DFT results

PBEsol predicts that Hf at the Σ11 (113)[1-10] symmetric tilt grain boundary in fcc Ir (one solute atom per 0.86 nm²) (remark: the same calculation in r2SCAN missed its lab check) has a segregation energy at the preferred site with respect to the substitutional position in bulk Ir (negative = exothermic) of -0.34 eV.
HSE06 on r²SCAN+rVV10 geometries predicts that a single TiOI2 sheet adopting the NbOI2 crystal structure (structure relaxed starting from a polar configuration) (remark: not checked against measurements) has an in-plane 2D electric polarization of 181 pC/m and a mean effective charge of a metal cation over its polar off-centre shift of 8.4 e.